DFT results

Task: estimate the r²SCAN result for orthorhombic CsGeSb (Pnma).
Answer: volume 43 Å³ per atom

Task: estimate the HSE06 result for calcite-type gallium borate (temperature: 300).
Answer: lattice thermal conductivity along c at 300 K by the Boltzmann equation in HSE06 15.89 W/(m K)

Task: estimate the HSE06 result for monoclinic IrCoGd2B4 (P21/m).
Answer: computed least direct gap 0.85 eV

Task: estimate the r²SCAN result for tetragonal Zn2GeSiN4 (I-4).
Answer: density 5.53 g/cm³, energy above competing phases 10 meV/atom and cohesive energy 4.45 eV/atom

Task: estimate the r²SCAN+rVV10 with the gap of HSE06, with independent particles result for cubic zinc sulfide.
Answer: film's extinction coefficient k at 193 nm 0.80 and film's refractive index n at 193 nm 3.17

Task: estimate the r²SCAN+rVV10 result for Ge3Te2Cl6 (P-1).
Answer: bulk modulus 9 GPa

Task: estimate the r²SCAN result for orthorhombic Cs2SiO2F2 (Pnma).
Answer: net magnetic moment 0.0 μB per atom

Task: estimate the r²SCAN with the gap of HSE06, with independent particles result for B5PS (P63mc).
Answer: highest principal long-wave refractive index 2.71 and energy of the single oscillator that stands for its dispersion 6.7 eV

Task: estimate the Boltzmann equation in the hybrid HSE06 result for trigonal Zn7MgO8 (P3m1).
Answer: ratio of the lattice thermal conductivity in HSE06 at 300 K in the best direction to that in the worst 1.1, lattice thermal conductivity in HSE06 at 300 K in the worst direction 33.26 W/(m K), mean width of the phonons, as a share of their frequency, in HSE06 at 300 K 0.9 % and mean lattice thermal conductivity at 300 K by the Boltzmann equation in HSE06 34.59 W/(m K)

Q: What does r²SCAN give for monoclinic CuCs3SiSe4 (Cm)?
A: The formation energy is -1.1 eV per atom.

Q: What does PBEsol give for orthorhombic Zn7Pd6 (Immm)?
A: The resistivity at 300 K of a square wire 8 nm wide is 13.4 μΩ cm.

Q: What does rev-vdW-DF2 give for rhombohedral BiPbAsS (R3m)?
A: The volume is 28 Å³ per atom.

Task: estimate the r²SCAN+rVV10 result for Rb2ZrAs2 (P-4m2).
Answer: formation energy -0.6 eV per atom

Q: What does r²SCAN+U give for a (21-31)-oriented rhombohedral ZrNi3Y4O14 surface (R-3m) (no spin) (remark: may be polar)?
A: The surface energy is 1.6 J/m².

Task: estimate the r²SCAN result for trigonal ZnCuS2 (P3m1).
Answer: net magnetic moment 0.0 μB per atom

Task: estimate the r²SCAN result for L12 Pd3Pt (Pm-3m).
Answer: volume 15 Å³ per atom

Q: What does r²SCAN give for tetragonal Al4PtPd3 (I4/mmm)?
A: The net magnetic moment is 0.0 μB per atom.

Q: What does Boltzmann equation in r²SCAN+U give for orthorhombic MoWO4 (Cmmm)?
A: The share of the lattice thermal conductivity that is tunnelling between modes at 300 K by the Boltzmann equation in r2SCAN+U is 0.56 % and the mean width of the phonons, as a share of their frequency, at 300 K by the Boltzmann equation in r2SCAN+U is 0.85 %.

Q: What does r²SCAN+rVV10 give for rhombohedral PdCdO3 (R-3)?
A: The bulk modulus is 167 GPa.

Task: estimate the r²SCAN+rVV10 result for a (110)-oriented surface of tetragonal Ga2Te5 (digallium pentatelluride) (P4/mcc).
Answer: surface energy 0.2 J/m²

Q: What does HSE06 give for LiGa3SnP4 (P3m1)?
A: The computed band gap is 1.7 eV.

Q: What does r²SCAN give for tetragonal Ga2CdSiP4 (P-42m)?
A: The bulk modulus is 84 GPa.

Q: What does derived from AMSET without the carriers' screening of phonons (r²SCAN's bands fitted to HSE06's, with spin-orbit coupling), and from the phonons' Boltzmann equation (r²SCAN+rVV10) give for trigonal Sc3Cu5Se7 (P3) (temperature: 300, bands: hse06, carriers: electrons, doping: 19)?
A: The peak figure of merit with electrons at 300 K for the calculated lattice is 0.19.

Q: What does Boltzmann transport at a constant relaxation time (r²SCAN's bands fitted to HSE06's, with spin-orbit coupling) give for trigonal Cd2ScLaLi2Sb4 (P-3m1) (temperature: 300, bands: hse06)?
A: The Seebeck coefficient without doping at 300 K is 25 μV/K.